{"formula": "Ti3MoN2", "sg": "Imm2, orthorhombic", "case": "(010) surface, thickness t = 6.3 Å", "xc": "PET-OMat-S (machine-learned potential)", "surface energy [J/m²]": 1.80}
{"formula": "Sr3GaN3", "sg": "P63/m", "case": "(0001) surface, 13.4 Å film", "xc": "HSE06@PBE", "calculated band gap [eV]": 1.58}
{"formula": "CoPd", "sg": "Pmmn, orthorhombic", "case": "(100) surface, thickness t = 6.6 Å", "xc": "PET-OMat-S (machine-learned potential)", "surface energy [J/m²]": 1.76}
{"formula": "InAlO3", "sg": "R3m", "case": "(11-20) surface, 9.7 Å film", "xc": "DFT-LDA", "electron affinity [eV]": 4.74}